First-principles data

gaseous SnH2Br, name: bromodihydridotin by binary-encounter-Bethe (BEB) theory on Hartree-Fock orbitals with an ωB97M-V threshold (remark: not checked against measurements) → total electron-impact ionization cross section at 10 eV 0.218 Å², total electron-impact ionization cross section at 12 eV 0.729 Å², total electron-impact ionization cross section at 15 eV 2.38 Å², total electron-impact ionization cross section at 20 eV 4.80 Å², total electron-impact ionization cross section at 30 eV 7.56 Å², total electron-impact ionization cross section at 50 eV 9.08 Å²
acidic Zr–O hydrolysis (cluster: ZrF₃-OZr(OH)₃, model for: ZrO₂, etchant: aq. H₃O⁺), 3 further explicit waters, etchant at 1 mol/L, hydrolysis by r2SCAN-D4/SMD//B3LYP-D4 (remark: this method missed its lab check; includes the metal's uptake of water; the metal may hold too few waters; forms with a further bridge, which can be much lower, were left out) → Gibbs energy of the reactant complex relative to the separated reactants (25 °C) -109.1 kJ/mol, Gibbs energy of the transition state relative to the separated reactants (Zr-O breaks, 25 °C) -58.6 kJ/mol, Gibbs energy of the product complex relative to the separated reactants (25 °C) -82.1 kJ/mol
WF₆ adsorbed on Co(0001) precovered with 1 ML H in fcc hollows, coverage 1.19 per nm², intact by vdW-DF2 (remark: not checked against measurements) → adsorption energy (negative if bound) -0.37 eV
non-crystalline In–Ga–Zn oxide with [In]:[Ga]:[Zn] = 1:1:4, In atom (neighbours O at 2.07, 2.12, 2.20, 2.25, 2.39 and 2.57 Å; nearest metal Zn at 3.11 Å; 3.91 Å from the defect) at an O vacancy holding two H (charge +1; as two H on metals; the missing O was bonded to 2 In and 2 Zn; nearest metals Zn at 2.0 Å, In at 2.0 Å, Zn at 2.2 Å, In at 2.9 Å and Ga at 3.0 Å) by LAK on r2SCAN geometries (remark: a learned potential made the glass; the structure isn't a minimum in HSE06; the isotropic part lacks core polarization; this form is never the stable one in HSE06) → isotropic ¹¹⁵In hyperfine coupling -42.2 MHz, principal ¹¹⁵In hyperfine value (smallest in size) -40.9 MHz, principal ¹¹⁵In hyperfine value (middle in size) -42.4 MHz, principal ¹¹⁵In hyperfine value (largest in size) -43.3 MHz
wz-Al₀.₇₅Sc₀.₂₅N:Mg,Zr with 2.08% Mg and 2.08% Zr as percentages of all cation sites, stress-free, one quasi-random Al34Sc12ZrMgN48 cell, single domain by GGA-PBEsol (remark: not checked against measurements) → elastic constant C11 303 GPa, elastic constant C12 144 GPa, elastic constant C13 128 GPa, elastic constant C33 217 GPa, elastic constant C44 96 GPa
zinc-blende carborundum, V_{Si}, net spin 1 μB at charge +1 and 0 μB at charge 0 by HSE (remark: the same atoms are lower as another defect; may be a broken-symmetry spin state; the spin is unsure) → transition level above valence band (+1/0) 0.08 eV, transition level below conduction band (+1/0) 2.15 eV
transition state for gas-phase abstraction from MoOCl₄ by atomic hydrogen to give MoOCl₃ and HCl, doublet path by ωB97X-D3(BJ) → magnitude of the imaginary frequency 446 cm-1, total Hirshfeld charge on the first reactant's atoms -0.03 e, net spin population on the first reactant's atoms 0.17
gaseous Ir(MeCp)2, name: bis(methylcyclopentadienyl)iridium by ωB97X-D3(BJ) → zero-point energy 6.071 eV
gallium monoarsenide (GaAs), O_{As}, charge 0, spin 1/2, about C3v symmetry by r2SCAN on HSE06 geometries (remark: this charge is never the stable one) → net spin on all the As atoms 0.32 electrons, net spin on all the Ga atoms 0.59 electrons, net spin on all the O atoms 0.09 electrons
gas-phase abstraction Ru(dmbd)(CO)3 + H → Ru(CH3C(CH2)C(CH2)CH2)(CO)3 + H2, dmbd: 2,3-dimethylbutadiene by transition-state theory with Eckart tunneling on ωB97M-V//ωB97X-D3(BJ) (remark: not checked against measurements) → log10 of the rate constant in cm³ molecule⁻¹ s⁻¹ (100 °C, high-pressure limit) -15.2, log10 of the rate constant in cm³ molecule⁻¹ s⁻¹ (200 °C, high-pressure limit) -14.4, log10 of the rate constant in cm³ molecule⁻¹ s⁻¹ (300 °C, high-pressure limit) -13.7, log10 of the rate constant in cm³ molecule⁻¹ s⁻¹ (400 °C, high-pressure limit) -13.2
gas-phase reaction SeH(CF3) → Se + CHF3 by PBE0-D3(BJ) (remark: not checked against measurements) → reaction enthalpy at 298 K 144.2 kJ/mol, reaction entropy at 298 K and 1 bar 116 J/(mol K)
Σ57 (871)[-111] symmetric tilt grain boundary in bcc Ta by LAK + Landauer transport (remark: the same calculation in r2SCAN missed its lab check) → specific resistance 0.486 fΩ m², mean electron reflection probability 44.2 %, Landauer conductance per area 0.9100 ×10¹⁵ S/m²